Calculated properties

r²SCAN run on 2H-SiC (10-10), d_slab = 16.0 Å, hydrogen termination finished: ionization potential = 5.10 eV
B3LYP+D4 run on 2H-CuGaO2 (10-10), 7.6 Å thick film finished: ionization potential = 5.79 eV